* ZnCoRuTa in #216: LDA DOS within ~0.2 eV of E_F 0.164 states/eV per atom, avg. Fermi velocity v_F 3.797 10⁵ m/s
* Ag2AlBO4 in I-4: HSE06 (remark: doubtful) orientationally averaged effective hole mass (harmonic average) 2.684 m_0
* RhNb in #123, under biaxial strain of +0.8% in the (100) plane: PBEsol lowest zone-centre optic mode frequency (negative when imaginary) 152.8 cm⁻¹
* Cd3SSe2 in #8: HISS calculated E_g 1.98 eV
* SrCdBiF in P4/nmm: r2SCAN (remark: without LO-TO splitting) highest phonon wavenumber at q = 0 (without LO–TO splitting) 221 cm⁻¹
* BiAgSBr2 in #63: r2SCAN electron effective mass 0.34 m_0
* SrCaCdGa in F-43m: PBEsol (remark: without LO-TO splitting) highest phonon wavenumber at q = 0 (without LO–TO splitting) 156 cm⁻¹
* FeCoScGe2 in #119, under biaxial strain of -0.75% in the (001) plane: LDA (remark: without LO-TO splitting) highest phonon wavenumber at q = 0 (without LO–TO splitting) 360 cm⁻¹